Computed values

hafnium nitride [#225], Si solute, chemical-potential range limited by precipitation of the pure elements or by vacancies forming spontaneously, without other compounds as competing phases / r2SCAN meta-GGA (remark: not checked against measurements) / equilibrium activation energy of diffusion as an interstitial, from its most stable site (Hf-rich): 8.08 eV / equilibrium activation energy of diffusion as an interstitial, from its most stable site (N-rich): 7.20 eV
ruthenium [#194], 1/3[1$\bar{1}$00](0001) slip, 2% biaxial compressive strain in the plane / LDA on r2SCAN geometries (remark: not checked against measurements) / unstable stacking fault energy (relaxed only along the normal): 1058 mJ/m² / fault energy after the whole slip (relaxed only along the normal): 615 mJ/m²
Ta$_4$N$_5$ [#87], diffusion of interstitial Al / optB86b-vdW on r2SCAN geometries (remark: not checked against measurements) / migration barrier (along [001]): 4.89 eV / upper bound on the migration barrier (in all three dimensions): 5.11 eV / solution energy at the highest saddle (against bulk Al): 5.13 eV
indium gallium zinc oxide [#160], Ta substituting for Ga, ordered model, q = +2, n$_{def}$ = 1×10²⁰ cm⁻³, without phonon-carrier scattering / r2SCAN + T-matrix and Boltzmann transport (remark: this method missed its lab check on dopants that give free carriers; the defect's scattering is probably a little low; the real, disordered material conducts heat much less well) / mean phonon-defect scattering rate (0.5 THz): 0.026 ns⁻¹ / mean phonon-defect scattering rate (1 THz): 0.48 ns⁻¹ / mean phonon-defect scattering rate (1.5 THz): 3.3 ns⁻¹ / mean phonon-defect scattering rate (2 THz): 17 ns⁻¹ / mean phonon-defect scattering rate (3 THz): 56 ns⁻¹ / mean phonon-defect scattering rate (4 THz): 56 ns⁻¹
bare Cu(100), ordered monolayer of the thiol C12H26S (R-SH → RS* + ½ H2, R = dodecyl), 5.26 molecules per nm², 2 per cell / optB88-vdW on rev-vdW-DF2 geometries (remark: not checked against measurements; without the metal adatoms that real thiolates bind) / reaction energy per molecule (from the uncoated surface and the gas, negative if favourable): -2.70 eV
Br-atom loss on electron ionization of gaseous RuBr$_2$ (products: RuBr⁺ + Br + 2 e⁻) / B2GP-PLYP-D3(BJ)//ωB97X-D3(BJ) (remark: not checked against measurements) / thermochemical threshold energy at 0 K: 11.39 eV
MFM capacitor at V = 0 (film: Pca21 Hf$_{0.5}$Zr$_{0.5}$O$_2$ (001), both electrodes: TiN (111) with Ti termination), 8 cation planes thick, ordered alloy, rock-salt TiN strained to fit the film, abrupt single-domain model, polarization counted from cubic fluorite, with 1/2 F added for each outermost cation at its top interface, polarized away from the top interface, planes counted from the interface that the polarization points away from / r2SCAN+rVV10 (remark: not checked against measurements) / density of states at the Fermi level in cation plane 7: 0.075 per eV per cation / density of states at the Fermi level in cation plane 8: 0.33 per eV per cation
gas-phase reaction Rh(EtCp)(cod) + NH3 → Rh(NH2)(cod) + EtCpH, cod: 1,5-cyclooctadiene / ωB97M(2)//PBE0-D3(BJ) (remark: not checked against measurements; the saddle lies below the separated products; the barrier from the reactants' complex may be much higher) / activation enthalpy at 298 K (one step, from separated reactants): 164.0 kJ/mol